Computed values

rev-vdW-DF2 gives the reaction Ti(C2H5)Br3* + H* → TiBr3* + C2H6* on Al-terminated γ-TiAl(110) (remark: this method missed its lab check; a much lower path may exist) a barrier height from the separately adsorbed reactants of 1.35 eV.

optB88-vdW//rev-vdW-DF2 predicts that the loss of one H atom from adsorbed AlH₂I to the Al/Co-terminated CoAl(110) surface, leaving AlHI* and H* (remark: the same calculation in rev-vdW-DF2 missed its lab check) has a barrier height from the adsorbed reactant to the transition state of 0.01 eV and a transition-state energy referenced to the vapour-phase reactant of -3.43 eV.

LAK on r2SCAN geometries predicts that an H atom (of a hydroxyl; nearest O at 0.977 and 1.94 Å; its O has Zn at 2.03 Å (which has 4 O), In at 2.19 Å (5 O), Zn at 2.42 Å (5 O)) at interstitial H (charge +1; as a hydroxyl; nearest metals Ga at 2.3 Å, Zn at 2.5 Å, Zn at 2.5 Å, In at 2.6 Å and Zn at 2.7 Å) in glassy InGaZnO₄ (remark: such values missed their lab check, which had only other elements; a learned potential made the glass) has a ²H QCC (C_Q) of 0.254 MHz and an asymmetry η_Q of the quadrupole coupling tensor of 0.06.

rev-vdW-DF2//r2SCAN+rVV10 predicts that the reaction Si-H* + Hf(MeCp)2Me(OMe) → Si-Me* + HfH(MeCp)2(OMe) (Hf(MeCp)2Me(OMe) = methoxo(methyl)bis(methylcyclopentadienyl)hafnium) on Si(100) (2×1) reconstructed surface with every dimer atom capped by one H (1.18 nm² supercell) (remark: r2SCAN+rVV10 missed its lab check on barriers) has an activation barrier from the adsorbed state of 1.38 eV and an E_TS relative to the separated reactants of 0.73 eV.

RPBE//r2SCAN+rVV10 predicts that the reaction O-H* + O-SiH2(NHtBu)* → (O)2SiH2* + tBuNH2 (later ligand exchange; following O-H* + SiH2(NHtBu)2 → O-SiH2(NHtBu)* + tBuNH2; the grafted Si is bonded to one O of the surface) on hydroxylated α-Al₂O₃(0001) with 15.3 bridging OH/nm² (1.37 nm² surface cell) (remark: r2SCAN+rVV10 missed its lab check on barriers; a higher saddle may lie on the way) has an activation energy E_a of 1.03 eV.

ωB97M-V/SMD//B3LYP-D4 with 12 explicit outer waters gives the anation of [La(H₂O)₉]³⁺ by C₂H₄NO₂⁻ in aqueous medium to yield [La(C₂H₄NO₂)(H₂O)₈]²⁺ and H₂O (ligand, in any protonation state: glycinate) (remark: this method missed its lab check; the method's mean absolute error on like measurements is 1.8 log units) a decadic logarithm of the complexation constant at 25 °C of 2.5 and a standard Gibbs free energy change for the reaction at 25 °C of -14.3 kJ/mol.

r2SCAN-D4//ωB97X-D3(BJ) predicts that the gas-phase dissociative electron attachment e⁻ + InMe2(dmae) → InMe2 + dmae⁻ (dmae: 2-dimethylaminoethoxo) (remark: not checked against measurements) has a thermodynamic threshold (T = 0 K) of 2.14 eV.

r2SCAN+rVV10 predicts that vacancy-compensated Al-doped Pca2₁ ZrO₂, Al on 6.25% of cation sites and vacancies on 1.56% of O sites ((001) film with ε_xx = ε_yy = +1% in the film plane, one Zr₃₀Al₂O₆₃ SQS supercell, homogeneous reversal via space group Pbcm, O atoms traversing the cation planes) has a mean anion displacement between the two polarization states, relative to the cations of 0.796 Å and an average effective charge carried by an anion during switching of -2.03 e.

one-shot HSE06 on r2SCAN+rVV10 orbitals and geometries predicts that a freestanding (111)-oriented monoclinic HfO₂ (P21/c) thin film with a thickness of 5 cation layers (each face losing 2 O per 49 Å² and gaining 2 F for every O lost) (remark: not checked against measurements; the k-mesh can miss a band edge) has an average ionization potential of the two surfaces of 9.31 eV, an electron affinity averaged over both surfaces of 3.36 eV and a theoretical bandgap (counting any surface states) of 5.95 eV.

CCSD(T)//ωB97X-D3(BJ) gives gaseous IrO2H2 (name: dihydridodioxoiridium) (remark: not checked against measurements) a vertical ionisation energy (VIE) of 9.21 eV, an adiabatic ionization energy of 9.03 eV and an electron affinity (vertical) of 1.41 eV.

ωB97M-V//ωB97X-D3(BJ) gives gaseous SiBr3 (name: tribromosilyl radical) an adiabatic ionization energy of 7.54 eV.

RPBE gives titanium-site chromium in rocksalt titanium carbide (remark: not checked against measurements) a principal value of the isotropic elastic dipole tensor, P (positive = expansive) of -5.6 eV.

scalar-relativistic LDA gives an isolated system of one neutral calcium atom and one neutral manganese atom (lowest-energy electronic solution found, head-on encounter, energy as E_CM) (remark: not checked against measurements) a minimum interatomic separation R_min in a collision at 1000 eV of 0.4922 Å and a minimum interatomic separation R_min in a collision at 3000 eV of 0.3296 Å.

r2SCAN on r2SCAN+rVV10 geometries predicts that a surface N atom (bonded to 4 Ga; 2.5 Å below the surface's top heavy atom; one of 6 alike) of GaN(10-10), with one F on each top Ga and one H on each top N has a ground-state q_Bader(N) of -1.61 e and a net Bader charge of the core-ionized nitrogen atom, core-hole charge included of -1.34 e.

PBE0-D3(BJ)//ωB97X-D3(BJ) gives gaseous TiCl3(OH) (name: trichloro(hydroxo)titanium) (remark: not checked against measurements) a vertical ionisation energy (VIE) of 11.17 eV, an adiabatic ionization energy of 10.78 eV, an electron affinity (vertical) of 1.71 eV, an AEA of 2.32 eV and an anion VDE of 2.89 eV.

r2SCAN+rVV10 on rev-vdW-DF2 geometries gives an ordered monolayer of the phosphonic acid C2H7O3P (R-PO(OH)2 → RPO3H* + ½ H2, R = ethyl) on bare Co(0001) (3.81 molecules per nm², 1 per cell) (remark: not checked against measurements; uncertain by about 0.2 μB) a ΔM_spin of the FM slab upon adsorption of 0.4 μB per molecule.

transition-state theory on optB88-vdW//r2SCAN+rVV10 gives Mo(C6H6)2 adsorbed on amorphous WO3 with 4.1 OH per nm² (a model of tungsten's native oxide) (1.46 nm² cell, gas at 10 Pa) (remark: not checked against measurements; a structure isn't fully relaxed; an electron probably moves on adsorption; may be too low, as electrons probably enter the slab's coarsely sampled conduction band; one patch of a glass that a learned potential made; the adsorbed molecule is an ion) a log10(equilibrium coverage) of the molecularly adsorbed species at 250 °C, as a fraction of sites and with reactions neglected of 0.0.

transition-state theory on optB88-vdW//r2SCAN+rVV10 predicts that the reaction RuO4 → Ru* + O* + O* + O* + O* on bare molybdenum(110) (1.12 nm² surface unit cell, gas-phase pressure of 10 Pa) (remark: r2SCAN+rVV10 missed its lab check on sticking probabilities) has a log10 of the site-normalised net rate (s⁻¹) at 150 °C, parallel reactions not considered of -16.5, a log10 of the site-normalised net rate (s⁻¹) at 250 °C, parallel reactions not considered of -10.7, a log10 of the site-normalised net rate (s⁻¹) at 350 °C, parallel reactions not considered of -6.8 and a log10 of the site-normalised net rate (s⁻¹) at 450 °C, parallel reactions not considered of -3.9.

RPBE-D3//r2SCAN+rVV10 gives MeSO3H adsorbed on bare α-MoO3(010) (adsorbed without dissociation, 0.77/nm²) (remark: not checked against measurements) an adsorption energy E_ads (negative = exothermic) of -0.44 eV.

DFT-r2SCAN predicts that phosphorus-site chlorine in 3C-gallium phosphide has a number of unpaired electrons in the +2 charge state of 0.0, a number of unpaired electrons in the +1 charge state of 1, a number of unpaired electrons in the 0 charge state of 0.0, a number of unpaired electrons in the -1 charge state of 1, a number of unpaired electrons in the -2 charge state of 0.0 and a local magnetic moment on the Cl atom in charge state +1, within its PAW sphere of 0.05 μB.

r2SCAN+rVV10 predicts that a Pca2_1 Hf₀.₅Zr₀.₅O₂ (111) slab in vacuum (6 cation layers) (polar axis along c, alternating Hf/Zr layers, 2 OH⁻ added to the positive face and 2 H⁺ to the negative face per 1×2 cell (91 Å²)) (remark: not checked against measurements) has an average net cation charge from Bader analysis in cation layer 1, counted from the face with positive bound charge of 2.65 e, an average net cation charge from Bader analysis in cation layer 2, counted from the face with positive bound charge of 2.67 e, an average net cation charge from Bader analysis in cation layer 3, counted from the face with positive bound charge of 2.67 e, an average net cation charge from Bader analysis in cation layer 4, counted from the face with positive bound charge of 2.67 e, an average net cation charge from Bader analysis in cation layer 5, counted from the face with positive bound charge of 2.68 e and an average net cation charge from Bader analysis in cation layer 6, counted from the face with positive bound charge of 2.65 e.

LAK on r2SCAN geometries predicts that an In atom (bonded to 5 O and 1 H; to 6 O without the defect; 2.00 Å from the defect) at an O vacancy holding one H (charge +1; as H on metal; the missing O was bonded to 2 In and 2 Zn; nearest metals In at 2.0 Å, Zn at 2.2 Å, In at 2.3 Å, Zn at 2.6 Å and In at 3.4 Å) in amorphous multicomponent oxide with In, Ga and Zn cations in a mole ratio of 4:2:3 (remark: such values missed their lab check, which had only other elements; a learned potential made the glass) has a quadrupole coupling constant C_Q of ¹¹⁵In of 141 MHz.

LDA on PBEsol geometries gives Mo₃Si as a non-crystalline solid (melt-and-quench method) (remark: not fully relaxed; a learned potential made the glass) an electronic DOS N(ε_F) per atom of 0.73 states/(eV atom) and an energy above the Pm-3n crystal of 0.358 eV/atom.

ωB97M-V/SMD//B3LYP-D4 predicts that the third intermediate in the aqueous cleavage of the Si-N bond of Si(NH2)3-NHSi(OH)3 (a cluster model of silicon nitride) by water (3 further explicit waters, in pure water, associative path; at this point: adduct) has a Wiberg bond index of the Si–N bond to the leaving group of 0.49, a net atomic charge of the silicon centre from intrinsic atomic orbitals of 1.75 e, an intrinsic atomic orbital (IAO) charge of the departing nitrogen of -0.96 e and a Si–O Wiberg index for the newly created bond of 0.77.